Computed values

| Formula | Space group | System | Theory | Result |
|---|---|---|---|---|
| Ga1 In2 O6 Sc1 | R3 | Cd_Ga, site fraction 1/4 | HSE06 | calculated widest gap in the density of states around E_F 3.124 eV; calculated E_LUMO − E_HOMO 0.000 eV; total spin magnetic moment of the cell 1 μ_B; largest single-site spin moment (m_max) 0.130 μ_B |
| Al1 Ga1 Mg1 O4 | R3m | Ge_Al, site fraction 1/4 | HSE06 | calculated widest gap in the density of states around E_F 2.093 eV; calculated E_LUMO − E_HOMO 0.000 eV |
| spinel zinc orthostannate | Fd-3m | neutral Va_O, 28-atom supercell | HSE03 | calculated widest gap in the density of states around E_F 1.532 eV; calculated E_LUMO − E_HOMO 1.532 eV |
| S2 Se3 Te1 Zn6 | Pm | Cl_Se (site 3 of 3), site fraction 1/6 | PBEsol | calculated widest gap in the density of states around E_F 0.547 eV; calculated E_LUMO − E_HOMO 0.000 eV |